chalcopyrite CuAlSe2, H in an interstitial position / DD-RSH-CAM (remark: further charges may be stable) / transition level above valence band (+1/-1) 1.39 eV / transition level below conduction band (+1/-1) 1.65 eV
α-Al2O3, pair made of Zn replacing Al and Si replacing Al / r2SCAN / transition level above valence band (+2/+1) -0.20 eV / transition level above valence band (+1/0) 0.30 eV / transition level above valence band (0/-2) 6.62 eV
Ac3Si2S8I [C2/c], missing I atom, under the most favorable growth conditions for the defect / r2SCAN+rVV10 with HSE06 band edges / formation energy with Fermi level in mid gap 0.63 eV
Sb4(P2Se6)3 [P21/c], (0 0 1) surface, Se-terminated, with Se beneath, from the bulk band edges / HSE06 / ionization energy 6.08 eV
Zr2ON2 [P1], antisite N on the O sublattice, Wyckoff position 1a (0.29, 0.3, 0.82) / DD-RSH-CAM (remark: further charges may be stable) / transition level above valence band (0/-1) 0.34 eV / transition level below conduction band (0/-1) 2.60 eV
Zr4GeN2 [Cmcm] / r2SCAN / energy of formation -1.42 eV/atom
Ti5MoC6 [C2/m], (0 1 0) surface, Ti2C2-terminated, with TiMoC2 beneath / r2SCAN / surface energy 3.59 J/m2
BaPt2P [I41/amd], (0 0 1) surface, terminated by half a plane of Pt, with BaP beneath / r2SCAN+rVV10 / tensile surface stress averaged over directions -1.2 N/m